Computed values

When a surface Si atom (bonded to H, 4 Ni and Si; 0.2 Å above the adsorbate-free surface's top heavy atom) beside reacted MeSH (split into CH3S (on Si) and H (on Si)) on bare NiSi(010), in the setting Pnma, whose b is the shortest axis (coverage 0.89 per nm²) is calculated with r²SCAN ΔSCF on r²SCAN+rVV10 geometries (remark: its lab check passed, but had no case like this; the thin slab distorts; the surface is metastable, as it has a lower form; other products may be lower), the core-level Si 2p3/2 binding energy (from the Fermi level, calibrated to one measured line) is 99.14 eV, the core-level Si 2p3/2 binding-energy shift (relative to the substrate's own line) is -0.43 eV, the initial-state part of the Si 2p3/2 shift (relative to the substrate's own line) is -0.53 eV and the final-state (screening) part of the Si 2p3/2 shift (relative to the substrate's own line) is 0.10 eV.